Formula & Space group & Case & Functional & Density of states within about 0.2 eV of the Fermi energy [states/eV per atom] & Largest single-site spin moment (m$_{max}$) [μ_B] \\
\hline
(1 0 0)-oriented Ni$_{2}$FeMn surface & I$\bar{4}$m2, no. 119 & 5.3-Å-thick slab & r²SCAN & 0.785 & 4.047 \\